Simulation summary

Within B3LYP-D4/C-PCM, the first intermediate in the aqueous cleavage of the B-N bond of B(NH2)(OH)-NHB(NH2)2 (a cluster model of boron nitride) by H3PO4 (3 further explicit waters, etchant at 1 mol/L, associative path; at this point: adduct) is found to have a B-N bond distance (bond to the leaving group) of 1.510 Å.